Simulation summary

- amorphous SiO2 with 4.1 OH per 100 Å² of surface, reaction [C2H3O2]* + Mo(MeCp)(CO)2(NO) → [C2H3O2]Mo(MeCp)(CO)(NO)* + CO (Mo(MeCp)(CO)2(NO) = dicarbonyl(methylcyclopentadienyl)(nitrosyl)molybdenum) at a full inhibitor layer of acetic acid (bound by AcOH + OH* → C2H3O2* + H2O; 3.4 per nm²), supercell area of 1.45 nm²: optB88-vdW//r2SCAN+rVV10 (remark: not checked against measurements; from a constrained structure, not a true saddle; one patch of a glass that a learned potential made; the slab has a lower form) transition-state level, with the zero of energy at the separated reactants 0.60 eV, reaction barrier from the adsorbed state 1.56 eV
- amorphous HfO2 with 6.7 OH per nm², reaction [C2H5O]* + Hf(MeCp)2Me(OMe) → Me* + [C2H5O]Hf(MeCp)2(OMe) (Hf(MeCp)2Me(OMe) = methoxo(methyl)bis(methylcyclopentadienyl)hafnium) at a full inhibitor layer of ethanol (bound by EtOH + OH* → C2H5O* + H2O; 5.9 per nm²), 1.19 nm² cell: rev-vdW-DF2//r2SCAN+rVV10 (remark: not checked against measurements; a higher saddle may lie on the way; one patch of a glass that a learned potential made) transition-state level, with the zero of energy at the separated reactants 2.84 eV, reaction barrier from the adsorbed state 3.56 eV
- amorphous Al2O3 with 7.2 OH per 100 Å² of surface, reaction O-H* + AlMe2(OiPr) → O-AlMe2* + iPrOH (AlMe2(OiPr) = isopropoxodimethylaluminium) at a full inhibitor layer of (dimethylamino)trimethylsilane (bound by SiMe3(NMe2) + H* → SiC3H9* + C2H7N; 2.7 per nm²), supercell area of 1.11 nm²: r2SCAN+rVV10 (remark: not checked against measurements; one patch of a glass that a learned potential made; the slab has a lower form; the top may be a constrained point on the way into the layer) transition-state level, with the zero of energy at the separated reactants -0.26 eV, reaction barrier from the adsorbed state 1.06 eV
- O-precovered Ru(0001) (θ = 0.25 ML, hcp hollows, 2×2 structure), reaction Hf(OtBu)4 → Hf(OtBu)3* + OtBu* (Hf(OtBu)4 = tetrakis(tert-butoxo)hafnium), supercell area of 1.76 nm²: RPBE//r2SCAN+rVV10 (remark: r2SCAN+rVV10 missed its lab check on barriers; the saddle covers only part of the step; the saddle may be that of another motion) transition-state level, with the zero of energy at the separated reactants 3.07 eV
- clean Rh(111), reaction [C6H5N]H* + Ru(EtCp)2 → [C6H5N]Ru(EtCp)* + EtCpH (Ru(EtCp)2 = bis(ethylcyclopentadienyl)ruthenium) at a full inhibitor layer of aniline (bound by aniline → C6H6N* + ½ H2; 3.0 per nm²), less one molecule per cell,, supercell area of 0.99 nm²: optB88-vdW//r2SCAN+rVV10 (remark: not checked against measurements; an unconfirmed saddle; its electronic state is in doubt; r2SCAN+rVV10's magnetism here may be an artefact) transition-state level, with the zero of energy at the separated reactants 1.00 eV, reaction barrier from the adsorbed state 2.23 eV
- wurtzite CoO(0001) with 5.7 bridging OH per nm² (a model of cobalt's native oxide), reaction Ru(tmm)(CO)3 → C7H5O3Ru* + H* (by C-H scission, and then H2O leaves to the gas; Ru(tmm)(CO)3 = tricarbonyl(trimethylenemethane)ruthenium) at a full inhibitor layer of 3-hexyne (bound by hexyne + H* → C6H11*; 2.8 per nm²), less one molecule per cell,, 1.40 nm² cell: rev-vdW-DF2//r2SCAN+rVV10 (remark: not checked against measurements; from a constrained structure, not a true saddle; the highest top is that of the by-product's leaving; the true top may be higher; this method nearly closes the oxide's gap) transition-state level, with the zero of energy at the separated reactants 1.27 eV, reaction barrier from the adsorbed state 1.74 eV, energy of an earlier top, at which the bonds change (relative to the separated reactants) 0.51 eV
- clean Cu(111), reaction Ru(PhEt)(Et-chd) → Ru(Et-chd)* + PhEt* (Ru(PhEt)(Et-chd) = (1-ethyl-1,4-cyclohexadiene)(ethylbenzene)ruthenium) at a full inhibitor layer of butanethiol (bound by BuSH → C4H9S* + ½ H2; 6.1 per nm²), supercell area of 1.48 nm²: r2SCAN+rVV10 (remark: not checked against measurements; a surface atom is drawn up, over an unknown barrier; its electronic state is in doubt; the top may be a constrained point on the way into the layer) transition-state level, with the zero of energy at the separated reactants 3.46 eV, ΔETS, inhibited minus uninhibited surface, each at its best site 3.91 eV
- bare W(110), reaction MoF6 → MoF5* + F* at a full inhibitor layer of butanal (bound by butanal → C4H7O* + ½ H2; 4.0 per nm²), 1.48 nm² cell: optB88-vdW//r2SCAN+rVV10 (remark: not checked against measurements; from a constrained structure, not a true saddle; the top may be a constrained point on the way into the layer) transition-state level, with the zero of energy at the separated reactants -0.58 eV, ΔETS, inhibited minus uninhibited surface, each at its best site 2.12 eV